Simulation summary

Calculations on C at the (11-23)[1-100] symmetric tilt grain boundary in hcp Ru (interstitial dopant, areal concentration 3.63×10¹⁸ m⁻²) with DFT (r2SCAN) yield a shortest C-Ru contact of 1.98 Å, a QTAIM (Bader) atomic charge of the C solute of -0.79 e and a normal expansion relative to the clean grain boundary of 0.18 Å.